Computed values

compound	space group	theory	volume [Å³ per atom]
hexagonal Mg3YAsP2	P6_3mc	r2SCAN	22.7
monoclinic NbAlInTe5	P2	r2SCAN+rVV10	33.4